{"compound": "P substituting for Al at the Σ5 (310)[001] symmetric tilt grain boundary in CsCl-type RuAl", "system": "substituting for Al 0.9 Å from the boundary plane, one solute atom per 0.84 nm²", "method": "r²SCAN", "remark": "not checked against measurements", "segregation energy from a substitutional site in bulk RuAl (negative if bound) [eV]": -0.04}